titanium cobalt germanide TiCo4Ge3 (space group I4/mmm, No. 139), at 9 GPa by mBEEF => calculated band gap 0.0 eV